Calculated properties

TASK gives (V_O + H) near the interface of amorphous SiO2 with overlying monoclinic HfO2(001) (0.8 Å into the monoclinic HfO2 from interface 2) (remark: one site in one model; a metastable level in HSE06; the passivant doesn't stay bonded at the defect; includes a wider rearrangement of the stack; the same calculation in HSE06 missed its lab check) a trap energy above the monoclinic HfO2 valence band, +2/+1 transition of 1.23 eV.